Crystal & Symmetry & Functional & Remark & Result \\
\hline
C13H10CuN2O4 & P21 & r²SCAN+rVV10 & - & in-plane hole mass 34 m_0; DOS effective mass m*_DOS (holes) 7.5 m_0; effective density of states in the valence band at 300 K 5.1e+20 per cm³; splitting between the top valence band and the next same-spin band 0.00 eV; separation of the valence-band edges of the two spin channels 0.15 eV \\
Y2ZrIr3 & P-3m1 & DFT (r2SCAN) & - & imaginary part of the interband dielectric function at 3 eV 9.9; imaginary part of the interband dielectric function at 5 eV 11 \\
C14H8N2O9Ru3 & P-1 & r²SCAN+rVV10 & - & NN H–C separation 1.08 Å; NN C–O separation 1.14 Å; NN N–C separation 1.34 Å; NN H–Ru separation 1.79 Å; NN Ru–C separation 1.87 Å \\
YbMg2 & P63/mmc & DFT (r2SCAN) & - & mean Bader charge on ytterbium atoms 0.97 e; mean Bader charge on magnesium atoms -0.49 e \\
LaPd3Rh4O12 & Im-3 & hybrid DFT (HSE06) & - & calculated energy band gap 0.00 eV \\
DyWO4Br & P-1 & r²SCAN shifted to the HSE06 gap & 4f levels left out & direct-transition absorption onset at α = 1 × 10⁴ cm⁻¹ 4.63 eV; calculated offset of the absorption onset above the band gap 0.93 eV; direct-transition absorption onset at α = 10 × 10⁴ cm⁻¹ 5.21 eV; direct absorption coefficient at 589 nm 0.00 per μm; ideal PCE at 0.5 μm absorber thickness (direct transitions only) 0.0 % \\
Gd2ReB6 & Pbam & DFT (r2SCAN) & - & formation energy per atom -0.61 eV/atom \\
CaYCuSeS2 & Cmcm & DFT (r2SCAN) & - & NN Cu–S separation 2.30 Å; NN Cu–Se separation 2.47 Å; NN Y–S separation 2.73 Å; NN Ca–S separation 2.93 Å \\
Co2Si-type Sr2Ge & - & DFT (r2SCAN) & - & formation energy per atom -0.65 eV/atom \\
Mg2In8Sn & P4/mmm & DFT (r2SCAN) & - & modulus of elasticity in shear 8.5 GPa; E 24.1 GPa; lateral contraction ratio ν 0.41; density 6.36 g/cm³; bulk modulus B 43.5 GPa; universal elastic anisotropy (AU) 0.47 \\
hilgardite-3A (Ca2B5O9Cl·H2O) & - & hybrid DFT (HSE06) & - & calculated min. direct gap 7.15 eV; calculated Eg^SOC 7.06 eV \\
AuRuF6 & C2/m & r²SCAN+rVV10 & - & max. atomic-sphere spin moment ms 1.54 Bohr magnetons \\